{"compound": "CaCoF5", "space_group": "Immm", "method": "PBEsol", "remark": "doubtful: it relaxed to a cell whose proportions differ from the given one's by over 8%", "magnetic moment [μB/atom]": 0.00}
{"compound": "NbCo4Pt", "space_group": "F-43m", "method": "PBEsol", "magnetic moment [μB/atom]": 0.74}